Simulation summary

[PBEsol on r²SCAN geometries] Ru in #194, Ru-site Pd at the energy barrier top for 1/3[1̄21̄0] shear on (101̄0) (remark: not checked against measurements; the reference site may not be converged): segregation energy at the site closest to the fault plane (negative = bound) = -0.323 eV